Calculated properties

We ran TM on ZnB2GeO6 (R-3) and found that its energy of formation is -2.05 eV per atom.
We ran PET-OMAD-S (machine-learned potential) on hafnium zirconium tantalum nitride (HfZrTaN3) (C2/c) and found that its energy of formation is -1.68 eV per atom.
When the Zr-Ir-Cu-In compound ZrIrCuIn (F-43m) is calculated with DFT (PBEsol), the elastic Debye temperature is 249.6 K.
When the Ru-Au-Zn-Sn compound RuAuZnSn (F-43m) is calculated with WC, the density of states within about 0.2 eV of the Fermi level is 0.756 states/eV per atom and the mean Fermi velocity is 4.518 10⁵ m/s.
When ZrV4Hf (F-43m) is calculated with DFT (PBEsol) (remark: without LO-TO splitting), the top optical phonon is 261 cm⁻¹.
We ran SCAN+rVV10 on beryllium silver titanium selenide (BeAg2TiSe4) (I-4) and found that its volume is 22.9 Å³ per atom.
When the Y-Pt-Cu-Al compound Y3Pt2CuAl3 (P-62m) is calculated with r2SCAN meta-GGA, the energy of formation is -0.98 eV per atom.
When magnesium zinc selenide (MgZnSe2) (Pmn2_1) is calculated with PET-OMAD-S (machine-learned potential) (remark: doubtful: it relaxed to a cell whose proportions differ from the given one's by over 8%), the bulk modulus is 43 GPa.
When the Hf-Ti-Au compound HfTi2Au (P4/mmm) (on the lattice of HfZr2Au) is calculated with DFT (PBEsol) (remark: without LO-TO splitting), the top optical phonon is 178 cm⁻¹.
We ran WC on HgZn4Te5 (I-4m2) (at 8 GPa) and found that its calculated band gap is 1.02 eV.
When CsAlSbH (R3m) (on the lattice of RbAlSbH) is calculated with B1WC, the calculated smallest direct gap is 2.799 eV.
When SrCaMg4In2Sn2 (Amm2) is calculated with DFT (PBEsol), the bulk modulus is 42 GPa.